First-principles data

compound & symmetry & case & method & remark & result \\
\hline
a-InGaZnO$_4$ (cooling rate 3 K/ps) & - & Zn atom (bonded to 3 O and 1 H; to 4 O without the defect; 1.65 Å from the defect) at an O vacancy holding one H (charge -1; as H on metal; the missing O was bonded to 2 In and 1 Zn; nearest metals In at 1.8 Å, In at 1.9 Å, Zn at 2.2 Å, Ga at 3.3 Å and Zn at 3.5 Å) & r2SCAN & such values missed their lab check; a learned potential made the glass; it may ionize in a larger cell; metals trap two of the electrons, and in HSE06 such forms are almost never as stable as charge +1; the sign means little, as η is near 1 & ⁶⁷Zn C_Q -27.5 MHz; quadrupole asymmetry parameter η 0.98 \\
elementary step AlH(CH$_3$)$_2$* → AlH(CH$_3$)* + CH$_3$* over the Al termination of Al$_3$Ta(110) in the presence of preadsorbed bromine (7.2 atoms/nm²) & - & 1.4 nm² surface supercell & rev-vdW-DF2 & the layer has a lower arrangement that the search missed; the surface itself rearranges; counts from the reactant's rearranged layer; the top may be too high, as its layer is in a higher form than the reactant's; may include a further rebuilding of the surface & Al-C bond length in the transition state (breaking bond) 2.37 Å; abs(ν$_{imag}$) at the TS, rigid slab 71 cm-1; total net Bader charge of the adsorbed species in the TS geometry 0.15 e; ZPE correction to E$_a$,fwd -0.05 eV \\
diamond(100)-2×1 with two H per dimer (one per atom) and an adsorbed HF coverage of 2.0 nm⁻² & - & surface unit cell of 1.01 nm² & r2SCAN+rVV10 & a rebuilt layer, which a real surface needn't reach; this method missed its lab check on level shifts & modification-induced vacuum level shift, measured against the potential deep inside the slab 0.75 eV \\
Si vacancy decorated with 3 H atoms near the interface of HfO$_2$ on Si(001) & - & 3.1 Å beneath the top (001) surface of Si in contact with HfO$_2$, interface 1 & HSE06 & one site in one model; includes a wider rearrangement of the stack; its rebonding leaves an atom further out short of a bond; not checked against measurements & defect passivation energy with chemical potentials set by H$_2$ molecules (Fermi energy at Si midgap, negative if exothermic) -1.31 eV \\
clean AlN(10$\bar{1}$0) surface & - & Si atom (in H2ISi; bonded to 2 H and I, and to N of the surface) of reacted SiH2I2 (split into H2ISi (on Al and N) and I (on Al)), adsorbed at an areal density of 1.08/nm² & PBEsol ΔSCF on r2SCAN+rVV10 geometries & not checked against measurements; other products may be lower & Si 2p3/2 XPS chemical shift vs. Si bonded to 2 H and 2 I in SiH$_2$I$_2$ vapor -1.66 eV \\
adsorbate-free wurtzite-type ZnO(10$\bar{1}$0) & - & surface Zn atom (bonded to 3 O, and to O of the adsorbate; 0.1 Å above the adsorbate-free surface's top heavy atom) beside reacted acetic acid (split into C2H3O2 (on Zn) and H (on O)), adsorbed at an areal density of 0.75/nm² & r2SCAN on r2SCAN+rVV10 geometries & other products may be lower & Q$_{Bader}$ of Zn (ground state) 1.31 e; q$_{Bader}$(Zn) with the core hole (hole charge included) 1.90 e \\
single interstitial Au atom in a-Ni$_{55}$W$_{45}$ & - & largest-void insertion with ionic relaxation, mean of the per-site values & RPBE on r2SCAN geometries & not checked against measurements; a learned potential made the glass; other atoms move most in some hops & E$_{sol}$ at the saddle point of the easiest hop, referenced to bulk Au 2.84 eV \\
the gas-phase protolysis Al(CH3)2Cl + HBr → Al(CH3)BrCl + CH4 & - & - & PW6B95-D3(BJ)//ωB97X-D3(BJ) & - & enthalpy change from reactants to products at 298 K -158.6 kJ/mol \\
layered hexagonal (held flat) AlN with Zn on 16.7% of the cation sites and Ti on 16.7% of the cation sites & - & clamped to the wurtzite phase's (0001) plane at -3% biaxial strain, one quasi-random Al32Zn8Ti8N48 cell & r2SCAN & the same calculation in HSE06 missed its lab check & calculated energy band gap (counting any defect levels) 1.13 eV \\
BN & F-43m & C on N's site next to C on N's site, charge -1, spin 1/2, about C2v symmetry, nucleus: C with 4 B at 1.56 to 1.62 Å, part of the defect and with the most spin, mean of 2 alike & r2SCAN on HSE06 geometries & in a test radical the isotropic part was over 25% off the all-electron value & isotropic HFCC for ¹³C 46.5 MHz; dipolar part of the ¹³C hyperfine interaction, (A∥ − A$_{iso}$)/2 30.6 MHz \\
amorphous 1:3:6 indium-gallium-zinc oxide & - & O atom (bonded to 1 In, 1 Ga and 1 Zn at 1.83 to 2.10 Å), defect-free quenched configuration #7 & r2SCAN with semicore states & such values missed their lab check; a learned potential made the glass; the sign means little, as η is near 1 & ¹⁷O quadrupolar coupling constant C_Q 4.11 MHz \\
ZnEt2 adsorbed on Ge(111), with one Cl on each top Ge atom & - & coverage 0.80 per nm², reacted: split into ZnC2H5Cl (with Cl from the surface, unbound) and C2H5 (on Ge), 1 Zn-C bond opened & HSE06-D3//r2SCAN+rVV10 & not checked against measurements; other products may be lower & energy of reactive adsorption from the gas phase, negative for exothermic adsorption -1.60 eV \\
Ru substituting for Si at the (101) twin boundary in C54 TiSi2 & - & substituting for Si 2.0 Å from the boundary plane, one solute atom per 0.80 nm², with a the shortest axis and c the longest & r2SCAN & not checked against measurements & solute segregation energy, referenced to a substitutional site in bulk TiSi$_2$ (negative values favour segregation) -0.73 eV \\
4H-SiC & P6$_3$mc & defect pair of nitrogen incorporated on the carbon sublattice and titanium incorporated on the silicon sublattice, 4H polytype, charge 0, spin 1/2, on the hexagonal site of C and the quasi-cubic site of Si, about Cs symmetry, nucleus: Si with 4 C at 1.85 to 1.91 Å, 3.22 Å from the atom with the most spin & HSE06 & the isotropic part lacks core polarization & Fermi-contact hyperfine coupling a for silicon-29 -39.5 MHz; A$_{dip}$(²⁹Si) (A∥ = A$_{iso}$ + 2A_dip) -1.72 MHz \\
ordered Hf$_{0.5}$Zr$_{0.5}$O$_2$ & Pc & defect pair of lanthanum incorporated on the hafnium sublattice and the oxygen vacancy, polar orthorhombic phase, Hf and Zr in alternate (001) planes, charge +2, spin 1/2, on the O site with 2 Hf and 1 Zr at a mean 2.11 Å, about C1 symmetry, nucleus: Hf with 7 O at 2.09 to 2.20 Å, 2.14 Å from the atom with the most spin & HSE06 & the defect's images may have set the spin's place & Voronoi spin population of the atom -0.009 electrons; local p-channel spin population (PAW-sphere projection) -0.001 electrons; d contribution to the site's PAW-sphere spin magnetisation -0.009 electrons \\
intergranular diffusion of Bi along the Σ5 (310)[001] symmetrical tilt boundary in fcc Rh & - & - & RPBE & the same calculation in r2SCAN missed its lab check; may depend on the cell's width & minimum activation energy over directions, referenced to bulk diffusion -0.94 eV; Q$_{gb}$ − Q$_v$ + E$_{seg}$ (minimum over directions, E$_{seg}$ < 0 for segregation) -2.07 eV \\
monoclinic ZrO2 & P21/c & Si on Zr's site next to a vacancy of O, charge +1, spin 1/2, on the O site with 3 Zr at a mean 2.09 Å, about C1 symmetry, nucleus: O with 4 Zr at 2.16 to 2.35 Å, 5.96 Å from the atom with the most spin & r2SCAN on HSE06 geometries & this charge is never the stable one; in a test radical the isotropic part was over 25% off the all-electron value & isotropic hyperfine interaction with the oxygen-17 nucleus -19.2 MHz; axial component of the ¹⁷O hyperfine tensor, (A∥ − A$_{iso}$)/2 -1.33 MHz \\
baddeleyite-type HfO$_2$ & - & silver incorporated on the hafnium sublattice, charge +1, atom: Ag with 6 O at 1.98 to 2.16 Å, part of the defect & r2SCAN & - & QTAIM atomic charge of Ag in the ground state 1.46 e \\
a-Hf$_2$Si$_2$O$_5$N$_2$ & - & reaction Si-O + HCl → Si-Cl + H-O of one molecule with one Si-O bond, at one 1.6 Å bond picked for a low transition state and for a low product, with the attacked Si bonded to 3 O and 1 N, and the leaving O to 1 Si and 1 Hf at an angle of 137° to the bond & rev-vdW-DF2 on r2SCAN+rVV10 geometries & not checked against measurements; a learned potential made the glass; the search is unsure in glasses with a metal & encounter complex energy relative to the infinitely separated molecule and glass 0.28 eV \\
Dy$_2$O$_3$ & Ia$\bar{3}$ & gold interstitial & DD-RSH-CAM & a lower state may be missing; the carriers may be the host's own; a further charge may be stable; a charge may not be stable; this method missed its lab check & maximum stable charge state, q$_{max}$ 5 e \\
clean (100)-oriented tungsten surface & - & one impact of a neutral 25 eV He atom, θ = 0° from the surface normal, impact parameters b$_1$ = 1.45 Å and b$_2$ = 1.70 Å (both top-layer W), T$_{slab}$ = 0 K, depth = 0 at the topmost host atom, negative above & r2SCAN molecular dynamics & one trajectory, not a mean & shortest projectile–atom distance in the 13.1 fs snapshot 1.09 Å; shortest projectile–atom distance in the 31.6 fs snapshot 1.39 Å; shortest projectile–atom distance in the 49.7 fs snapshot 1.55 Å; shortest projectile–atom distance in the 67.6 fs snapshot 1.68 Å; shortest projectile–atom distance in the 82.5 fs snapshot 3.82 Å \\
the gas-phase ligand exchange Ti(CH3)CpCl2 + Al(CH3)3 → Ti(CH3)2CpCl + Al(CH3)2Cl & - & - & PBE0-D3(BJ)//ωB97X-D3(BJ) & not checked against measurements & H(TS) − ΣH(isolated starting reactants) at 298 K for step 2 of 2 on the singlet path -1.1 kJ/mol \\
gas-phase ligand exchange Ti(N(CH3)2)2Cl2 + BH3 → TiH(N(CH3)2)2Cl + BH2Cl & - & - & collision-limit rate theory on ωB97M-V//ωB97X-D3(BJ) & not checked against measurements; no saddle was found, and the real rate may be far lower & upper bound on log10(k$_∞$/cm³ molecule⁻¹ s⁻¹) at 100 °C -20.8; upper bound on log10(k$_∞$/cm³ molecule⁻¹ s⁻¹) at 200 °C -18.1; upper bound on log10(k$_∞$/cm³ molecule⁻¹ s⁻¹) at 300 °C -16.4; upper bound on log10(k$_∞$/cm³ molecule⁻¹ s⁻¹) at 400 °C -15.2 \\
amorphous 1:2:1 indium-gallium-zinc oxide & - & In atom (neighbours O at 2.10, 2.12, 2.14, 2.22, 2.24 and 2.32 Å; nearest metal In at 3.07 Å; 2.73 Å from the defect) at interstitial H (charge +1; as a hydroxyl; nearest metals Zn at 2.4 Å, Ga at 2.4 Å, In at 2.6 Å, In at 2.6 Å and In at 2.7 Å) & HSE06 on r2SCAN geometries & such values missed their lab check, which had only other elements; a learned potential made the glass; the sign means little, as η is near 1 & indium-115 quadrupolar coupling C_Q 211 MHz; quadrupole asymmetry parameter η 0.97 \\
amorphous Ga-Zn oxide (Ga:Zn = 2:1) & - & Ga atom (neighbours O at 1.83, 1.86 and 1.90 Å; H at 1.58 Å; nearest metal Ga at 3.10 Å; 1.58 Å from the defect) at an O vacancy holding two H (charge +2; as one H on metal and a hydroxyl; the missing O was bonded to 2 Ga and 2 Zn; nearest metals Ga at 1.7 Å, Ga at 2.3 Å, Zn at 2.4 Å, Zn at 2.5 Å and Ga at 3.5 Å) & r2SCAN & not checked against measurements; a learned potential made the glass; without the cell's charged background, about 0.2 eV higher per unit of positive charge; with the core hole its sign may differ & initial-state ΔBE(Ga 1s) vs. the Ga mean in the defect-free film 0.37 eV; initial-state Ga 1s core-level binding energy shift relative to the same atom in the defect-free structure 0.26 eV \\
bare (111)-oriented iridium surface & - & ordered monolayer of the thiol C2H6S (R-SH → RS* + ½ H2, R = ethyl), Γ = 3.93 molecules nm⁻², 1/cell & optB88-vdW on rev-vdW-DF2 geometries & this kind of calculation missed its lab check; such changes were mostly too negative; noisy by about 0.05 eV & overlayer-induced change in work function ΔW -1.96 eV \\
amorphous SiOCN with 11 at.% H (Si$_{40}$O$_{40}$N$_{18}$C$_{10}$H$_{14}$ model) & - & reaction Si-O + H2S → Si-SH + H-O of one molecule with one Si-O bond, breaking one 1.63 Å bond, chosen for its low saddle-point energy, between an attacked Si with 4 O ligands and a leaving O linking 2 Si at an angle of 144° & r2SCAN on r2SCAN+rVV10 geometries & not checked against measurements; the glass is a bond-switching model & encounter complex energy relative to the infinitely separated molecule and glass -0.32 eV \\
bare (111)-oriented silver surface & - & ordered monolayer of the thiol C7H8S (R-SH → RS* + ½ H2, R = benzyl), Γ = 3.97 molecules nm⁻², 2/cell & optB88-vdW on rev-vdW-DF2 geometries & not checked against measurements; without the metal adatoms that real thiolates bind & average reaction energy per adsorbate (uncoated surface and gas as reference, negative = favourable) -1.25 eV \\
otherwise unpassivated GaN(10$\bar{1}$0) surface & - & reaction N2H4(g) + CH3* → N2H3* + CH4(g) (exchange with a surface group; the molecule's H atom bonds to the surface group's C atom, and the rest of the molecule stays on the surface) at a surface Ga atom, N-H at a neighbouring site, 1.32 nm² periodic surface cell & transition-state theory on r2SCAN+rVV10 & not checked against measurements & common logarithm of the barrier-crossing frequency per free site, in s⁻¹, from the gas at 1 Torr and 700 °C 2.4; common logarithm of the barrier-crossing frequency per free site, in s⁻¹, from the gas at 1 Torr and 900 °C 2.3; common logarithm of the barrier-crossing frequency per free site, in s⁻¹, from the gas at 1 Torr and 1100 °C 2.3; log10 of the rate constant in s⁻¹ from the adsorbed state at 700 °C 3.6; log10 of the rate constant in s⁻¹ from the adsorbed state at 900 °C 5.3; log10 of the rate constant in s⁻¹ from the adsorbed state at 1100 °C 6.5 \\
clean (110)-oriented molybdenum surface & - & one impact of a neutral 50 eV Ar atom, 0° incidence along the surface normal, b = 1.56 Å and b = 1.68 Å for two top-layer Mo atoms, T$_s$ = 0 K, when the projectile feels the largest force & RPBE on r2SCAN geometries & not checked against measurements; one trajectory, not a mean & P.E. w.r.t. the resting slab and a non-interacting projectile 30.25 eV \\
bilayer of H-MoSTe (S-Mo-Te from the bottom) in AbA CbC stacking & - & stacking sequence read from the bottom up, capital letters denote anions & HSE06-D3(BJ) on r2SCAN+rVV10 geometries & not checked against measurements; rough, as the gap is nearly or fully closed & electrostatic potential jump from the vacuum below to the vacuum above 2936.5 mV \\
GaAs & F$\bar{4}$3m & vacancy on the As sublattice at the Ga core of the Lomer edge dislocation, Burgers vector 1/2⟨110⟩, line along ⟨110⟩, glide plane (001), core structure: 5/7 ring, one defect per 16.0 Å of line & HSE06 on r2SCAN geometries & the same calculation in r2SCAN missed its lab check in Si; may be much too strong, as the cell's other dislocations add to the shear; includes the potential of a charged line, which depends on the cell; the crystal between the cell's cores is strongly sheared & dislocation binding energy for a Fermi level 0.28 eV above the valence band maximum, positive if attractive 2.32 eV; dislocation binding energy for a Fermi level 0.69 eV above the valence band maximum, positive if attractive 2.32 eV \\